monoclinic KCaCuH₄ (space group P2₁/m) was studied in r2SCAN, where its valence-band separation Ev1 − Ev2 equals 0.03 eV. Within r2SCAN, triclinic Ti₄Ta₂NbMo₂ (space group P-1) is found to have a magnitude of e²qQ/h at the Nb site of 40.3 MHz, a highest Nb NQR frequency of 6.60 MHz, a principal EFG component Vzz at the Mo site of -3.86 ×10²¹ V/m², a Mo quadrupolar asymmetry parameter ηQ of 0.09, a magnitude of e²qQ/h at the Mo site of 2.06 MHz and a highest Mo NQR frequency of 0.616 MHz. tetragonal CaCoGa (space group P4/nmm) was studied in r2SCAN, where its intraband plasma frequency equals 2.84 eV, its vF,rms equals 3.61 ×10⁵ m/s, its resistivity–mean free path product (ρλ) equals 23.3 ×10⁻¹⁶ Ω m², its smallest intraband plasma frequency equals 1.23 eV, its largest principal value of ωp equals 3.36 eV and its figure of merit ρλ along the optimal transport axis equals 16.7 ×10⁻¹⁶ Ω m². Within r2SCAN, rhombohedral K₂Mg(SeO₃)₂ (space group R-3m) is found to have an electron density-of-states effective mass of 8.8 m_e, an effective conduction band density of states (300 K) of 6.5e+20 cm^-3, an energy separation between the two lowest conduction bands of 0.26 eV, a mh of 6.4 m_e, a DOS effective mass m*_DOS (holes) of 16 m_e and an effective density of states in the valence band at 300 K of 1.5e+21 cm^-3. Within r2SCAN+rVV10, rhombohedral Cr₂Ta₂O₁₁ (space group R-3m) is found to have a principal EFG component Vzz at the Cr site of -1.33 ×10²¹ V/m², a Cr quadrupolar asymmetry parameter ηQ of 0.00, a magnitude of e²qQ/h at the Cr site of 4.83 MHz, a highest Cr NQR frequency of 2.42 MHz, a principal EFG component Vzz at the Ta site of 3.64 ×10²¹ V/m² and a Ta quadrupolar asymmetry parameter ηQ of 0.00. Within r2SCAN+rVV10, tetragonal Cs₄AlSbCl₁₂ (space group P4/mmm) is found to have a hole eff. mass (ab plane) of 1.8 m_e. Within r2SCAN, monoclinic Th₄Ge₃N₂ (space group C2/m) is found to have a Th 6d orbital occupancy per atom of 2.2, an occupied Th 6d band centre relative to EF of -2.75 eV, a Th 5f orbital occupancy per atom of 0.5, an occupied Th 5f band centre relative to EF of -2.08 eV, a Ge 4s orbital occupancy per atom of 1.4 and an occupied Ge 4s band centre relative to EF of -7.95 eV. Within r2SCAN, K2SrCaF6 (space group P21/c) is found to have an electron density-of-states effective mass of 0.56 m_e, an effective conduction band density of states (300 K) of 1.1e+19 cm^-3, an energy separation between the two lowest conduction bands of 1.73 eV, a mh of 28 m_e, a DOS effective mass m*_DOS (holes) of 36 m_e and an effective density of states in the valence band at 300 K of 5.5e+21 cm^-3. tetragonal YMnCoC₂ (space group I-4m2) was studied in r2SCAN, where its logarithmic volume derivative of the magnetic moment equals 4.39 and its hydrostatic bulk modulus equals 160 GPa. Within r2SCAN, tetragonal Hf₅SnSb₂ (space group I4/mcm) is found to have a volume per atom of 21.5 Å³/atom. SrYMg2Ni8 (space group R3m) was studied in r2SCAN, where its intraband plasma frequency equals 2.96 eV, its vF,rms equals 2.32 ×10⁵ m/s, its resistivity–mean free path product (ρλ) equals 16.9 ×10⁻¹⁶ Ω m², its smallest intraband plasma frequency equals 2.83 eV, its largest principal value of ωp equals 3.02 eV and its figure of merit ρλ along the optimal transport axis equals 16.2 ×10⁻¹⁶ Ω m². Within r2SCAN, monoclinic Rb₂Li₂PbO₄ (space group C2/m) is found to have an effective electron mass in the b direction of 0.43 m_e, an effective electron mass at 4° to the a direction of 0.47 m_e and an effective electron mass at 4° to the ab-plane normal of 0.62 m_e. Mg5Ag (space group P-62m) was studied in r2SCAN, where its volume per atom equals 20.6 Å³/atom. Within r2SCAN+rVV10, monoclinic Eu(NO₃)₃ (space group P2₁/c) is found to have a ΔHf of -0.96 eV atom⁻¹. tetragonal Mn₄Co₅Zn (space group P4/mmm) was studied in r2SCAN, where its D(EF) equals 0.76 per eV per atom. Pd8ZnIn2 (space group C2/m) was studied in r2SCAN, where its magnitude of e²qQ/h at the In site equals 90.5 MHz and its highest In NQR frequency equals 14.9 MHz. Within r2SCAN, monoclinic Zr₄CSe₅ (space group C2/m) is found to have an abs. cross section per particle volume (small sphere in water, 400–700 nm) of 15 μm²/μm³ and an abs. cross section per particle volume (small sphere in water, 700–1350 nm) of 5.1 μm²/μm³. Ba4Ag5Au2 (space group P2/m) was studied in r2SCAN, where its abs. cross section per particle volume (small sphere in water, 400–700 nm) equals 31 μm²/μm³ and its abs. cross section per particle volume (small sphere in water, 700–1350 nm) equals 8.3 μm²/μm³. triclinic C₅H₁₅Cl₂NPW (space group P-1) was studied in r2SCAN+rVV10, where its N 2p orbital occupancy per atom equals 3.9, its normalized first moment of the occupied N 2p projected density of states about the VBM equals -4.64 eV, its H 1s orbital occupancy per atom equals 0.6, its normalized first moment of the occupied H 1s projected density of states about the VBM equals -5.45 eV, its W 5d orbital occupancy per atom equals 4.4 and its normalized first moment of the occupied W 5d projected density of states about the VBM equals -1.90 eV. Within r2SCAN with spin–orbit coupling, tetragonal Sr₂H₂Po (space group I4/mmm) is found to have a spin splitting ΔEVB of 0.00 meV, a k-linear spin-splitting coefficient of the valence band of 0.00 eV Å, a CB spin splitting of 0.00 meV and a spin-splitting coefficient αCB of 0.00 eV Å. monoclinic NaAgCuF₅ (space group C2/c) was studied in r2SCAN, where its first-neighbor distance r(Cu–F) equals 1.90 Å, its first-neighbor distance r(Ag–F) equals 2.21 Å and its first-neighbor distance r(Na–F) equals 2.28 Å. Within r2SCAN, tetragonal ScNiIn₅ (space group P4/mmm) is found to have an In 5p orbital occupancy per atom of 2.1 and an occupied In 5p band centre relative to EF of -3.74 eV. hexagonal Cs₄Rb₂SbAs (space group P-6m2) was studied in r2SCAN+rVV10, where its avg. Bader vol. (Cs) equals 44.5 Å^3, its avg. Bader vol. (Rb) equals 34.3 Å^3, its avg. Bader vol. (Sb) equals 69.5 Å^3 and its avg. Bader vol. (As) equals 62.0 Å^3. Within r2SCAN, tetragonal MnRh₂Zn (space group P4/mmm) is found to have an average partial charge on manganese by Bader partitioning of 0.85 e, an average partial charge on rhodium by Bader partitioning of -0.64 e and an average partial charge on zinc by Bader partitioning of 0.43 e. Within r2SCAN, monoclinic Y₂Ni₂Cu (space group C2/c) is found to have an Y 4d orbital occupancy per atom of 2.2, an occupied Y 4d band centre relative to EF of -2.28 eV, a Ni 3d orbital occupancy per atom of 8.9, an occupied Ni 3d band centre relative to EF of -1.91 eV, a Cu 3d orbital occupancy per atom of 9.7 and an occupied Cu 3d band centre relative to EF of -3.11 eV. monoclinic C₇H₉CuIN (space group C2/c) was studied in r2SCAN, where its r²SCAN bandgap excluding SOC equals 1.54 eV. orthorhombic MoNi₂B₄ (space group Immm) was studied in r2SCAN, where its intraband plasma frequency equals 3.74 eV, its vF,rms equals 3.27 ×10⁵ m/s, its resistivity–mean free path product (ρλ) equals 13.6 ×10⁻¹⁶ Ω m², its smallest intraband plasma frequency equals 3.29 eV, its largest principal value of ωp equals 4.19 eV and its figure of merit ρλ along the optimal transport axis equals 10.3 ×10⁻¹⁶ Ω m². monoclinic InIrSe₃ (space group C2/m) was studied in r2SCAN shifted to the HSE06 gap, where its index of refraction at 589 nm for light polarized 48° from the c-axis equals 4.10, its index of refraction at 24° to the a-axis for a wavelength of 589 nm equals 4.42 and its refractive index at 589 nm for light polarized along b equals 4.79. hexagonal RhZn₂Ge (space group P6₃/mmc) was studied in r2SCAN, where its orbital-resolved DOS at EF for Rh 4d (eV⁻¹ per Rh atom) equals 0.25, its orbital-resolved DOS at EF for Zn 3d (eV⁻¹ per Zn atom) equals 0.006, its orbital-resolved DOS at EF for Ge 4s (eV⁻¹ per Ge atom) equals 0.039 and its orbital-resolved DOS at EF for Ge 4p (eV⁻¹ per Ge atom) equals 0.29. tetragonal CaIr₄In₂Sn₄ (space group I-42m) was studied in r2SCAN, where its ε2^inter(0.5 eV) equals 5.4, its ε2^inter(0.75 eV) equals 6.0, its ε2^inter(1 eV) equals 9.7, its ε2^inter(1.25 eV) equals 11, its ε2^inter(1.5 eV) equals 12 and its ε2^inter(2 eV) equals 13. rock-salt TmS was studied in r2SCAN, where its orbital-resolved DOS at EF for Tm 5d (eV⁻¹ per Tm atom) equals 0.66 and its orbital-resolved DOS at EF for S 3p (eV⁻¹ per S atom) equals 0.075. Sc3CuAl3Si2 (space group P-62m) was studied in r2SCAN, where its ε2^inter(3 eV) equals 14 and its ε2^inter(5 eV) equals 9.6.